Calculated properties

We ran r2SCAN meta-GGA on Y2AgS (R-3m) and found that its heat of formation is -1.21 eV/atom.
We ran HSE06+D3 on Bi4CdTe7 (P-3m1) and found that its volume is 31.4 Å3/atom.
When Cs2HgAsBr6 (Fm-3m) is calculated with r2SCAN+rVV10, the volumetric mass density is 5.00 g cm⁻³, the E_compound − E_competing phases is 52 meV per atom, the crystal binding energy relative to isolated atoms is 2.53 eV/atom and the DOS at EF is 0.19 per eV per atom.
We ran HSE06+D3 on SrP (P-62m) and found that its calculated energy band gap is 1.20 eV.
When the (101) face of Mo2O4(P2O7) (Pnma) is calculated with r2SCAN+U, the ionisation energy is 8.45 eV.
When BaLa2O2 (I4/mmm) is calculated with DFT (PBEsol), the calculated energy band gap is 0.00 eV.
We ran r2SCAN meta-GGA on a (11-20)-oriented TiCo3Ga2 surface (P-3m1) and found that its work function is 4.60 eV.
When AgAl5Se8 (P-42m) is calculated with r2SCAN meta-GGA, the volume is 25.0 Å3/atom.